## CaYCuSi (F-43m)
PBEsol results
C44: 46.06 GPa
Drude ħω_p (rms average over x, y and z): 3.633 eV
ρ_0λ averaged over transport directions: 20.58 10⁻¹⁶ Ω m²
ν_H: 0.257
polycrystalline longitudinal elastic wave velocity v_l: 5.203 km/s
speed of sound (shear waves, polycrystal): 2.974 km/s

## Al3AsSb2 (P3m1, trigonal)
PET-OMat-S (machine-learned potential) results
C44: 27.14 GPa
ν_H: 0.257
calculated Vickers hardness (empirical relation): 4.617 GPa
polycrystalline longitudinal elastic wave velocity v_l: 4.862 km/s
speed of sound (shear waves, polycrystal): 2.780 km/s
Debye temperature (elastic): 303.1 K

## half-Heusler SnCoTa (F-43m, cubic)
r2SCAN results
C44: 83.01 GPa
ν_H: 0.277
polycrystalline longitudinal elastic wave velocity v_l: 5.175 km/s
speed of sound (shear waves, polycrystal): 2.875 km/s
Debye temperature (elastic): 368.6 K

## AlMg3N3 (P4/mmm, tetragonal)
SevenNet-0 (machine-learned potential) results
C44: 19.14 GPa
ν_H: 0.312